As1 Ga1 In1 Sb1 (P3m1)
functional: r²SCAN
volume: 29 Å³/atom

Mg1 Sn1 Zn1 (F-43m)
functional: PBEsol
phonon-limited resistivity at 300 K: 13 μΩ cm

Ni1 O1 Zr3 (Cmcm), (001)-plane biaxial strain: -1%
functional: PBEsol
lowest optical phonon at the zone centre (negative if imaginary): 89.80 cm⁻¹

Cd1 Hg1 Mg2 S2 Se2 (Pmm2)
functional: PBEsol
remark: doubtful
mean electronic relative permittivity: 6.270
long-wavelength refractive index (mean over directions): 2.504

Pb4 Si3 Sn5 (P3m1), lattice fixed to that of Sn₅Ge₄Si₃
functional: r2SCAN+rVV10
density of states within about 0.4 eV of the Fermi level: 0.171 states/eV per atom

SrMgGa2Al (I-4m2)
functional: PET-OMAD-S (machine-learned potential)
volume: 22 Å³/atom

Au1 O2 Sc1 (P6₃/mmc), (0001)-plane biaxial strain: +1%
functional: AM05
hole mass (harmonic mean over directions): 0.658 m_e

Na2AgAsSe4 (I-4), on the lattice of Na2AgAsS4
functional: HSE06
calculated band gap: 1.2 eV

ZnC₄H₄SeS₃ (P1)
functional: PBEsol
remark: doubtful
hole mass (harmonic mean over directions): 2.098 m_e

C1 Sn1 Sr1 (P4/nmm), lattice fixed to that of SrSnN
functional: r²SCAN
phonon-limited resistivity at 300 K: 32 μΩ cm

magnesium orthogermanate (Mg₂GeO₄) (Imma)
functional: PBEsol
static dielectric constant: 9

In3 Pd2 Ti1 Zr2 (Amm2)
functional: v2-sregTM
density of states within about 0.2 eV of the Fermi level: 0.742 states/eV per atom
largest spin moment on one atom: 0.367 μB

CoNi2CuAl4 (Pmmm)
functional: PBEsol
density of states within about 0.2 eV of the Fermi level: 0.475 states/eV per atom
shear modulus (Hill average): 74.57 GPa
Young's modulus (Hill average): 194.7 GPa
Poisson's ratio (Hill average): 0.305
longitudinal speed of sound in a polycrystal: 6.617 km/s
transverse speed of sound in a polycrystal: 3.502 km/s

Ge1 N1 Ti2 (R-3m)
functional: HISS
density of states within about 0.2 eV of the Fermi level: 0.418 states/eV per atom
mean Fermi velocity: 5.837 10⁵ m/s
shear modulus (Hill average): 45.04 GPa
Young's modulus (Hill average): 125.2 GPa
elastic constant C11: 295.0 GPa
elastic constant C12: 157.6 GPa

Nb3 Ta2 Ti1 (P4/mmm), uniaxial [110] strain of -1.5%
functional: HSE06
lowest optical phonon at the zone centre (negative if imaginary): 36.52 cm⁻¹

Ga4 Pt1 Zn3 (P4/mmm)
functional: optB88-vdW
remark: doubtful: it includes the strain energy of another functional's geometry
formation energy: 0.0 eV/atom

Mg2HgZnTe4 (R3m)
functional: PBE0-1/3
calculated band gap: 2.5 eV

BaCuSn (Imm2)
functional: PBEsol
longitudinal speed of sound in a polycrystal: 3.349 km/s
transverse speed of sound in a polycrystal: 1.919 km/s
elastic Debye temperature: 212.8 K

In1 S3 Sb1 (Cmc2₁)
functional: MACE-MPA-0+D3(BJ) (machine-learned potential)
volume: 24 Å³/atom

Au1 Cl2 Cs4 H1 (P2/m)
functional: MACE-MPA-0 (machine-learned potential)
formation energy: -1.1 eV/atom

SrCaPb2O6 (Pmc21)
functional: SevenNet-0 (machine-learned potential)
lowest optical phonon at the zone centre (negative if imaginary): 48.18 cm⁻¹

O6 Pb1 Ru1 Te1 (P312)
functional: HISS
volume: 14 Å³/atom

Ge3 Si1 Ta4 Ti4 (Amm2), lattice fixed to that of Zr₄Ta₄SiGe₃
functional: HSE06
calculated band gap: 0.0 eV

molybdenum mononitride (MoN) (P6₃/mmc), (10-10)-plane biaxial strain: +2.4%
functional: r²SCAN
lattice constant c: 11.66 Å
density: 8.847 g/cm³
mean distance to the nearest neighbour: 2.163 Å
shortest distance from Mo to its first shell of neighbours: 2.138 Å
longest distance from Mo to its first shell of neighbours: 2.254 Å
strain normal to the (10-10) plane: -1.457 %
expt.: unstrained MoN (hexagonal): density 9.2 g/cm³ (298 K)